DFT results

rev-vdW-DF2 gives Ca5Ga2Al (space group Fmmm) a density of states within about 0.4 eV of the Fermi energy of 0.848 states/eV per atom.
r2SCAN gives the neutral W vacancy (site 1 of 2) in W₂MoVSe₈ (space group Pmm2, no. 25) (24-site supercell) (remark: doubtful: a missing or small moment may come from starting with too little spin, or none) a density of states within about 0.4 eV of the Fermi energy of 0.610 states/eV per atom.
r2SCAN+D3(BJ)-ATM predicts that La incorporated on the Ba sublattice in Ba₂PdCuAl₆ (space group R3̄m, no. 166) (on 1 of 8 sublattice sites) has a density of states within about 0.4 eV of the Fermi energy of 0.295 states/eV per atom.
r2SCAN gives a neutral Al antisite on the Zn site in LaZnAl (space group Pnma, no. 62) (24-site supercell) a density of states within about 0.4 eV of the Fermi energy of 0.539 states/eV per atom.